Calculated properties

Within r2SCAN+rVV10, wurtzite Zn0.67Mg0.33O with La on 12.5% of the cation sites and compensating vacancies on 6.25% of the cation sites (stress-free, one quasi-random Zn23Mg16La6O48 cell) is found to have a density of 4.919 g/cm³, an effective polar phonon frequency normal to the c axis of 338 cm^-1 and an effective polar phonon frequency parallel to c of 294 cm^-1.